First-principles data

[r2SCAN+rVV10 on rescaled r2SCAN geometries] hexagonal NbN (P-6m2, No. 187), one F atom captured by the Nb monovacancy, F next to 2 Nb and 4 N, including the vacancy's formation, F taken from HF with release of H2, removed Nb referred to the pure element (remark: not checked against measurements): solution energy without ZPE correction = 4.26 eV, ΔE_sol (with r2SCAN ZPE correction) = 4.23 eV
[RPBE on r2SCAN geometries] Nb interstitial in a-Cu50Zr50, relaxed from the largest voids, mean over sites (remark: not checked against measurements; a learned potential made the glass): dissolution energy relative to bulk Nb = 0.98 eV
[optB86b-vdW on r2SCAN geometries] cubic RuTi (Pm-3m, No. 221), Mn atom occupying a Ti lattice site (Mn_Ti), rich limits set by the pure elements or spontaneous vacancies, ignoring other compounds (remark: not checked against measurements; may not be converged with the cell's size): solution energy of Mn under Ru-rich conditions, relative to bulk Mn = 0.04 eV, solution energy of Mn under Ti-rich conditions, relative to bulk Mn = 1.57 eV
[r2SCAN] Ag interstitial in a-Ni50Zr50, relaxed from the largest voids, mean over sites (remark: not checked against measurements; a learned potential made the glass): dissolution energy relative to bulk Ag = 0.50 eV, solution energy at the saddle point of the lowest-barrier hop, relative to bulk Ag = 1.77 eV
[r2SCAN] an extra Ir atom in amorphous GeS2, charge 0, mean over cells' lowest sites (remark: not checked against measurements; a learned potential made the glass; the guest binds to a flaw of the glass in some cells): dissolution energy relative to bulk Ir = -0.09 eV, solution energy relative to a free Ir atom = -7.19 eV
[RPBE on rescaled r2SCAN geometries] tetragonal Ti2N (P42/mnm, No. 136), one Ar atom captured by the Ti monovacancy, Ar next to 4 N and 5 Ti, including the vacancy's formation, Ar taken from Ar gas, removed Ti referred to the pure element (remark: not checked against measurements): solution energy without ZPE correction = 8.33 eV, ΔE_sol (with r2SCAN ZPE correction) = 8.37 eV
[r2SCAN] hexagonal MoC (P-6m2, No. 187), Zn atom occupying a Mo lattice site (Zn_Mo) (remark: not checked against measurements): solution energy of Zn relative to bulk Zn and bulk Mo = 4.22 eV
[PBE0-D3(BJ) on r2SCAN+rVV10 geometries] borosilicate glass with four B to 15 Si (modelled as Si30B8O72), one He atom, at one cell's lowest site, centred 3.21 Å from the nearest atom of the undisturbed glass, closest contact He to O 3.21 Å (remark: not checked against measurements; the glass is a bond-switching model): solution energy E_sol (gas-phase reference, negative = bound) = -0.05 eV
[r2SCAN+rVV10 on r2SCAN geometries] Ni interstitial in a-Nb2O5, charge +1, Fermi level at mid-gap, mean over cells' lowest sites (remark: not checked against measurements; a learned potential made the glass; charge or spin leaves the guest in some cells; the glass settled further in some cells): dissolution energy relative to bulk Ni = -0.31 eV, solution energy relative to a free Ni atom = -5.16 eV
[r2SCAN] cubic TiN (Fm-3m, No. 225), Sn atom occupying a Ti lattice site (Sn_Ti), rich limits set by the pure elements or spontaneous vacancies, ignoring other compounds (remark: not checked against measurements): solution energy of Sn under Ti-rich conditions, relative to bulk Sn = 5.98 eV, solution energy of Sn under N-rich conditions, relative to bulk Sn = 3.77 eV
[RPBE on r2SCAN geometries] hexagonal Pd2Si (P-62m, No. 189), Os atom occupying a Si lattice site (Os_Si), the lowest of the inequivalent sites (remark: not checked against measurements): solution energy of Os relative to bulk Os and bulk Si = 3.93 eV
[PBEsol on r2SCAN geometries] zirconium monocarbide (ZrC) (Fm-3m, no. 225), manganese substituting for carbon (remark: not checked against measurements): heat of solution of manganese (references: bulk Mn, diamond-phase carbon) = 5.94 eV
[RPBE on r2SCAN geometries] TiSi (Pnma), Sc on Si's site, rich limits set by the pure elements or spontaneous vacancies, ignoring other compounds (remark: not checked against measurements): solution energy of Sc under Ti-rich conditions, relative to bulk Sc = 1.85 eV, solution energy of Sc under Si-rich conditions, relative to bulk Sc = 3.33 eV
[PBEsol on r2SCAN geometries] cubic WN (Pm-3m, No. 221), interstitial Bi atom (Bi_i) (remark: not checked against measurements; it pushes an atom of W off its site): dissolution energy of Bi, referenced to bulk Bi = 6.59 eV
[r2SCAN] IrO2 (P42/mnm), He trapped at a vacancy of Ir, He next to 6 O, including the vacancy's formation, He taken from He gas, removed Ir referred to the pure element (remark: not checked against measurements): solution energy without ZPE correction = 4.91 eV, solution energy E_sol including zero-point energy = 5.01 eV
[RPBE on r2SCAN geometries] orthorhombic MoN (Pnma, No. 62), In atom occupying a Mo lattice site (In_Mo) (remark: not checked against measurements; the perfect host can distort, which makes this less sure): solution energy of In relative to bulk In and bulk Mo = 3.34 eV